Simulation summary

1. interstitial nitrogen just below the platinum (111) surface, least strongly bound atom of the N adlayer (10.6 nm⁻², 5 per cell), lowest-energy site at a depth of 2.15 to 4.3 Å, other adatoms remaining on the surface: rev-vdW-DF2 N z-coordinate relative to the top atoms of the clean slab (positive towards vacuum) -3.76 Å, closest nitrogen–platinum contact distance 1.94 Å, distance between N and its nearest N neighbour in the adsorbed layer 5.49 Å, Bader charge of the nitrogen atom -0.62 e